First-principles data

compound	case	method	remark	result
clean RuAl(110) surface	surface Ru atom (bonded to H, 6 Al and 4 Ru, and to C and Pt of the adsorbate; 0.2 Å above the adsorbate-free surface's top heavy atom) beside intact adsorbed Pt(MeCp)Me3, coverage 1.00 per nm²	r2SCAN ΔSCF on r2SCAN+rVV10 geometries	its lab check passed, but had no case like this; partly dissociated, with a bond stretched by over 18%; its calibration, in a metal, may not carry over; at best metastable, as a reacted form is lower	binding energy of the Ru 3d5/2 photoemission line (zero at the Fermi level, calibrated using one measured line) 279.12 eV
Ru(0001) with a quarter monolayer of atomic oxygen adsorbed at hcp hollows in a (2×2) arrangement	surface Ru atom (bonded to 9 Ru, and to F of the adsorbate; 1.2 Å below the adsorbate-free surface's top heavy atom) beside reacted CF2 (split into CF (on Ru) and F (on Ru)), coverage 0.99 per nm²	PBEsol ΔSCF on r2SCAN+rVV10 geometries	its lab check passed, but had no case like this; other products may be lower	binding energy of the Ru 3d5/2 photoemission line (zero at the Fermi level, calibrated using one measured line) 279.80 eV; Ru 3d5/2 binding energy shift relative to the substrate peak -0.19 eV